First-principles data

DFT-r2SCAN predicts that CaZrO3 [I4/mcm] has a density-of-states mass of conduction electrons of 2.0 mₑ, an effective density of states at the conduction band edge at 300 K of 7.1e+19 cm^-3, a spacing of the two lowest CBs of 0.00 eV, a m_h* of 1.3 mₑ, a density of states effective mass of holes of 6.0 mₑ and an effective density of states at the valence band edge at 300 K of 3.6e+20 cm^-3.
DFT-r2SCAN predicts that NaAs [P212121] has a density-of-states mass of conduction electrons of 0.43 mₑ, an effective density of states at the conduction band edge at 300 K of 7.1e+18 cm^-3, a spacing of the two lowest CBs of 0.37 eV, a m_h* of 0.84 mₑ, a density of states effective mass of holes of 1.2 mₑ and an effective density of states at the valence band edge at 300 K of 3.5e+19 cm^-3.